Calculated properties

beta-Ga2O3 (C2/m), Ag on Ga's site, on the Ga site with 6 O neighbours at a mean 2.00 Å, net spin 1 μB at charge -1 and 0 μB at charge -2 by DD-r2SCAN (remark: the host also self-traps holes; from an extrapolated curve; such barriers missed their lab check, and real ones can be far lower) → classical barrier for hole capture at charge state -2 (configuration-coordinate diagram) 2.03 eV
CoSi2(111) (bare, Si-Co-Si termination), surface Si atom (bonded to 3 Co and Si, and to N of the adsorbate; 0.1 Å above the adsorbate-free surface's top heavy atom) beside reacted SiH3(NEt2) (split into C4H12NSi (on Co and Si) and H (on Co and Si)), surface coverage 0.91 nm⁻² by PBEsol ΔSCF on r2SCAN+rVV10 geometries (remark: its lab check passed, but had no case like this; other products may be lower) → Si 2p3/2 core-level binding energy (CLBE, Fermi-level reference, aligned to one measured peak) 99.69 eV, Si 2p3/2 binding energy shift relative to the substrate peak 0.12 eV
wet-etch step in which HF in water breaks the Ge-Sn bond of the GeSn cluster model GeH2(OH)-SnH3, 3 additional explicit H₂O, etchant at 1 mol L⁻¹, associative reaction path by ωB97M-V/SMD//B3LYP-D4 (remark: this method missed its lab check) → gas-phase ΔEel part of the activation Gibbs energy at 25 °C 75.9 kJ mol⁻¹, solvation part of ΔG_act (continuum model, T = 25 °C) -1.0 kJ mol⁻¹, zero-point correction to the Gibbs free energy barrier at 25 °C -6.0 kJ mol⁻¹, thermal enthalpy contribution to the Gibbs free energy of activation at 25 °C 1.1 kJ mol⁻¹, activation entropy term −TΔS‡ at 25 °C 44.7 kJ mol⁻¹
beryllium-substituted bulk Al0.75Sc0.25N in the graphite-like hexagonal phase (sheets held planar, 18.8% of cations substituted, compensated by removing 6.25% of the nitrogen), cell and ions relaxed to zero stress, single Al27Sc12Be9N45 SQS cell by LDA (remark: the same calculation in HSE06 missed its lab check) → theoretical E_gap (counting any defect levels) 1.6 eV
Si(111), with one H on each top Si atom, then modified (added H: 6.9 per nm²), recoil ejection of SiH3 from the surface, recoil group: whole SiH3, direction: outward normal, surface attachment: 1 Si-Si bond, depth of group's Si below highest atom: 0.68 Å, cell: 1.15 nm², temperature: 0 K by RPBE on r2SCAN geometries (remark: the same calculation in r2SCAN missed its lab check on differences between elements' cohesive energies) → energy cost of removing a neutral SiH3 group with both fragment and surface held rigid 2.52 eV
surface reaction Al(CH3CH(CH2)CH3)3F(ads) + RhF5(ads) → Al(CH3CH(CH2)CH3)2F(ads) + Rh(CH3CH(CH2)CH3)F5(ads) on RhAl(110) with Al/Rh termination by rev-vdW-DF2 (remark: this method missed its lab check; a lower path, on which other bonds change too, may exist; only an estimate, as no saddle converged; a reactant or product has no intact minimum) → ETS − EIS, with the reactants adsorbed separately as the initial state 2.23 eV
rutile-type vanadium difluoride by RPBE//rev-vdW-DF2 (remark: not checked against measurements; has imaginary modes; open d shells are described poorly without a U) → heat of formation -2.4 eV atom⁻¹
extra Ga atom at an interstitial site inside free-standing monolayer GaS by r2SCAN+rVV10 (remark: the same atoms are lower as another defect; such values missed their lab check) → E(+/0) - E_VBM 1.38 eV, E_CBM - E(+/0) 1.43 eV, defect level ε(+1/0) with respect to the vacuum level -5.11 eV, E(0/−) - E_VBM 2.00 eV, E_CBM - E(0/−) 0.80 eV, defect level ε(0/-1) with respect to the vacuum level -4.49 eV